DFT results

PBE+D4 predicts that the (110) surface of InN in F-43m (5.3 Å film) has an electron affinity of 4.57 eV. As measured, InN (P63mc) has an electron affinity of 5.8 eV (approximate). DFT (PBEsol) predicts that MgAlInO4 in No. 160 (remark: doubtful) has a direction-averaged hole mass m_h (harmonic mean) of 2.551 m_0. PBE+D3(BJ) predicts that a two-dimensional structure of WSSe in No. 160 (5 monolayers) has a cleaving energy of 0.68 J/m². DFT-LDA gives a (1 1 0) slab of B2 cobalt aluminide in No. 221 (slab thickness = 14.1 Å) an electron work function of 5.11 eV. r2SCAN meta-GGA predicts that a (1 1 0) slab of zinc-blende BiTl (slab thickness = 19.4 Å) (remark: doubtful: the cells may differ in a second way, such as a distortion that only some of them made, so their differences needn't come from the stated change) has a specific surface energy of 0.21 J/m². LAK gives a (0 1 0) slab of AlGa2AsSb2 in No. 44 (slab thickness = 8.5 Å) (remark: doubtful: it includes the strain energy of another functional's geometry) a specific surface energy of 0.59 J/m². DFT (PBE) predicts that a (1 0 0) slab of GeSi3 in No. 12 (12.7 Å film with H-terminated surfaces) has an E_vac − E_VBM of 4.70 eV. DFT (PBE) predicts that a (0 1 0) slab of NiPtZr2 in No. 11 (slab thickness = 6.3 Å) has a specific surface energy of 1.82 J/m². r2SCAN meta-GGA gives a (0001) slab of hexagonal niobium disilicide (slab thickness = 4.4 Å) (remark: doubtful: it includes the strain energy of another functional's geometry) a specific surface energy of 2.26 J/m². DFT (PBE) gives AlSc2YN4 in No. 10 a lattice constant a of 5.561 angstrom, a length of lattice vector b of 3.208 angstrom, a c lattice constant of 5.601 angstrom, a mass density of 4.632 g/cm³, a mean distance to the closest neighbouring atom of 2.229 angstrom and an angle between the a and c axes of the conventional cell of 110.0 deg. SevenNet-0 (machine-learned potential) predicts that the (001) surface of Li4NH in I41/a (7.4 Å film) has a specific surface energy of 0.69 J/m². SevenNet-l3i5+D3(BJ) (machine-learned potential) predicts that In6Te5S in No. 8 has a cell volume per atom of 30.0 Å³ per atom.